DFT results

## diamond cubic Si in Fd-3m, no. 227, complex of a substitutional gallium dopant and a substitutional selenium dopant, most stable configuration of each charge state
DD-r2SCAN results
P_min (q = 0), lowest principal value of the elastic dipole tensor P_ij (P > 0 for expansion): 1.7 eV
median of the three elastic dipole tensor eigenvalues for the defect with charge 0 (positive when the crystal tends to expand): 5.6 eV
elastic dipole tensor, max. principal value (q = 0, > 0 for expansion): 5.6 eV